First-principles data

InGaZnO4 in the amorphous phase, In atom (neighbours O at 2.05, 2.07, 2.13, 2.15 and 2.20 Å; nearest metal Zn at 3.03 Å; 4.75 Å from the defect) at an O vacancy (charge +1; the missing O was bonded to 2 In and 2 Zn; nearest metals In at 2.1 Å, Zn at 2.4 Å, In at 2.4 Å, Zn at 2.8 Å and Zn at 3.8 Å) by HSE06 on r2SCAN geometries (remark: a learned potential made the glass; it may ionize in a larger cell; this form is never the stable one in HSE06) => Ns↑ − Ns↓ in the atom's PAW sphere 0.007 electrons, p spin population ρp inside the atom's PAW sphere 0.001 electrons, d spin density integrated over the atom's PAW sphere 0.000 electrons